Simulation summary

Q: What does DFT (PBEsol) give for monoclinic BaSr<sub>2</sub>Ca<sub>3</sub>O<sub>6</sub> [C2]?
A: The electron effective mass m* is 0.44 mₑ.

Q: What does HSE06+D3 give for monoclinic AsCl<sub>5</sub> [C2/m] (at p = 1.5 GPa)?
A: The electron effective mass m* is 0.51 mₑ.

Task: estimate the DFT (PBEsol) result for monoclinic Al$_2$GaInP$_2$SbAs [Cm, no. 8] (-1% biaxial strain in the (010) plane).
Answer: strain energy 1.997 meV/atom and average in-plane normal stress (+ tensile, − compressive) -1.332 GPa

Task: estimate the DFT (PBEsol) result for tetragonal NiFe [P4<sub>2</sub>/mmc] (Pmmm initial structure).
Answer: formation energy -0.04 eV/atom